Calculated properties

Calculations on AlLa (Pbcm, No. 57) with r²SCAN yield an elastic constant C11 of 111 GPa, an elastic constant C12 of 39.9 GPa, an elastic constant C13 of 22.2 GPa, an elastic constant C22 of 110 GPa, an elastic constant C23 of 30.5 GPa and an elastic constant C33 of 92.5 GPa.

Calculations on Mo₄Rh₅Zn (P4/mmm, No. 123) with r²SCAN yield an elastic constant C11 of 513 GPa, an elastic constant C12 of 106 GPa, an elastic constant C13 of 187 GPa, an elastic constant C33 of 399 GPa, an elastic constant C44 of 167 GPa and an elastic constant C66 of 80.4 GPa.

Calculations on Nb₄Sn₃ (I4/mmm, No. 139) with r²SCAN yield an elastic constant C11 of 219 GPa, an elastic constant C12 of 112 GPa, an elastic constant C13 of 103 GPa, an elastic constant C33 of 245 GPa, an elastic constant C44 of 72.1 GPa and an elastic constant C66 of 104 GPa.

With r2SCAN+rVV10, we obtain for AgScSrTe₃ (Cmcm, No. 63) an elastic constant C11 of 87.4 GPa, an elastic constant C12 of 32.5 GPa, an elastic constant C13 of 24.4 GPa, an elastic constant C22 of 69.4 GPa, an elastic constant C23 of 25.8 GPa and an elastic constant C33 of 79.9 GPa.